DFT results

r2SCAN ΔSCF on r2SCAN+rVV10 geometries predicts that a Si atom (in Cl4H3N2Si2; bonded to 3 Cl and Si) of the adsorbed product of the step N-Si(SiCl3)Cl2* + N2H4 → N-Si(SiCl3)Cl(NHNH2)* + HCl (earlier: Si2Cl6 binds at N-H and loses Cl as HCl; SiCl3 = trichlorosilyl) on β-Si3N4(0001) with 6.0 NH2 and 6.0 NH per nm² (coverage 0.67 per nm²) (remark: its lab check passed, but had no case like this; the product may have lower forms) has a Si 2p3/2 binding energy (referenced to the vacuum level of the adsorbate-free surface, calibrated to one measured line) of 107.25 eV, a Si 2p3/2 core-level shift with respect to the substrate line of 2.58 eV, an initial-state part of BE(Si 2p3/2) − BE(substrate Si 2p3/2) of 2.49 eV and a core-hole screening contribution to the Si 2p3/2 BE shift relative to the substrate signal of 0.09 eV.